When B₅P₃Sb₂ (#160) is calculated with PET-OMAD-S (machine-learned potential), the compression modulus is 134 GPa. We ran PET-OMat-S (machine-learned potential) on ScInZr2N4 (Cmmm) and found that its compression modulus is 202 GPa. We ran MACE-MPA-0 (machine-learned potential) on Ir₄WNb₃Si₄ (#6) and found that its compression modulus is 271 GPa. We ran PW91 on fcc Au and found that its compression modulus is 144 GPa. As measured, it has a bulk modulus of 180 GPa (fcc). When FeCoPd (P3m1) is calculated with MACE-MPA-0 (machine-learned potential), the compression modulus is 155 GPa. We ran LDA on Ge₂Al₂Se₅ (#164) and found that its compression modulus is 44 GPa. When Pb2V2O7 (Fd-3m) is calculated with PBE, the compression modulus is 153 GPa. We ran PBEsol+D3 on CuAgS (#63) (remark: doubtful: it relaxed to a cell whose proportions differ from the given one's by over 8%) and found that its compression modulus is 67 GPa.